Computed values

Crystal & Symmetry & Case & Theory & Average nearest-neighbor distance ⟨d_NN⟩ [angstrom] & Average nearest-neighbor distance at the 6-coordinate Hg site [angstrom] \\
\hline
orthorhombic ordered HgS0.5Se0.5 & Pmm2 & on the lattice of Pb2SSe & PBEsol & 2.529 & 3.071 \\